Within r²SCAN, MgHgS2 (R-3m) is found to have a ΔEf of -0.88 eV/atom. the Lu-Ni-Pd-Pb compound Lu3Ni2PdPb3 (P-62m) was studied in SevenNet-l3i5 (machine-learned potential), where its ΔEf equals -0.48 eV/atom. Within PET-MAD-S 1.6 (machine-learned potential), the Ti-Ir-Rh compound Ti2IrRh5 (I4/mmm) is found to have a ΔEf of -0.70 eV/atom. the Co-Rh-Pt-Al compound CoRhPtAl4 (C2/m) was studied in optB88-vdW (remark: doubtful: it includes the strain energy of another functional's geometry), where its ΔEf equals -0.80 eV/atom. YSeF (P63/mmc) was studied in vdW-DF2 (remark: doubtful: it includes the strain energy of another functional's geometry), where its ΔEf equals -2.99 eV/atom. Within r²SCAN+rVV10, TaNbRh6Co6Al2 (Imm2) is found to have a ΔEf of -0.20 eV/atom. Within BEEF-vdW, the Zr-Au compound ZrAu2 (I4/mmm) (remark: doubtful: it includes the strain energy of another functional's geometry) is found to have a ΔEf of -0.51 eV/atom. GaAgSTe (Cc) was studied in LDA (remark: doubtful: it includes the strain energy of another functional's geometry), where its ΔEf equals -0.37 eV/atom. MgSiSbAs (I212121) was studied in PBEsol, where its ΔEf equals -0.13 eV/atom. Sr5SnSe6 (strontium tin selenide) (C2/m) was studied in TM (remark: doubtful: it includes the strain energy of another functional's geometry), where its ΔEf equals -1.85 eV/atom. Within r²SCAN, Co2La2B3C (P1) is found to have a ΔEf of -0.25 eV/atom. Within r²SCAN, Ca2RhAl3 (P63/mmc) is found to have a ΔEf of -0.61 eV/atom. Sr2Sc4S5O3 (Amm2) was studied in PBEsol, where its ΔEf equals -2.45 eV/atom. ordered Rb2KAs0.5P0.5 (C2/m) was studied in MACE-MPA-0 (machine-learned potential), where its ΔEf equals -0.24 eV/atom. Within r²SCAN, Bi2SbAs5Te6 (Pm) is found to have a ΔEf of -0.02 eV/atom. wurtzite-stannite SnHgAg2Se4 was studied in LDA (remark: doubtful: it includes the strain energy of another functional's geometry), where its ΔEf equals -0.10 eV/atom.